Calculated properties

monoclinic hafnium oxide, As-on-O substitution, O sublattice position coordinated by 3 Hf atoms, mean separation 2.08 Å, total spin magnetization 0 μB (charge state +7), 1 μB (charge state +6) by DFT (r2SCAN) (remark: it has rearranged away from the named sites; one charge is never the lowest (negative U); an unsure charge correction; such energies were too low in their lab check) → vertical emission energy for recombination of a conduction band electron with the defect in charge state +7 1.19 eV